| Formula | Space group | Functional | Result |
|---|---|---|---|
| Y6PdSe3S2 | C2/m | r²SCAN | nearest neighbours (Y–S) 2.76 Å; nearest neighbours (Y–Pd) 2.77 Å; nearest neighbours (Y–Se) 2.86 Å |
| Y2ScAl | Imm2 | r²SCAN | interband ε2 (3 eV) 12; interband ε2 (5 eV) 6.0 |
| NiFe2O4 | P4_122 | HSE | computed least direct gap 3.50 eV |
| LaPdAgIn | R3m | r²SCAN | colour CIELAB (L*) 72; colour CIELAB (a*) 2; colour CIELAB (b*) 8; colour CIELAB (C*) 8 |